First-principles data

compound & symmetry & functional & average bond length from Bi to its 4 closest atoms [angstrom] \\
\hline
In₂Ga₆As₂Bi₅Sb & No. 42 & DFT (r2SCAN) & 2.768 \\
Zn2Sn2PBi3 & C2 & DFT (PBEsol) & 2.818 \\